Computed values

LAK on r2SCAN geometries predicts that an In atom (bonded to 5 O; 3.41 Å from the defect) at interstitial H (charge -1; as H on metal; nearest metals Zn at 1.7 Å, In at 1.9 Å, In at 3.4 Å, Zn at 3.5 Å and Ga at 3.5 Å) in a-InGaZnO₄ (low density, 4.75 g/cc) (remark: such values missed their lab check, which had only other elements; a learned potential made the glass; usually not the lowest form at this charge; includes a lasting rearrangement of the glass) has a ¹¹⁵In nuclear quadrupole coupling constant (C_Q) of 394 MHz.